LiAc$_4$HgGe$_2$ (space group R-3m, rhombohedral), +2% axial strain in the [0001] direction / DFT (r2SCAN) / lattice constant a: 5.556 Å / lattice constant c: 28.09 Å / density: 8.365 g/cm³ / mean distance to the nearest neighbour: 3.365 Å / shortest distance from Ac to its first shell of neighbours: 3.327 Å / longest distance from Ac to its first shell of neighbours: 3.964 Å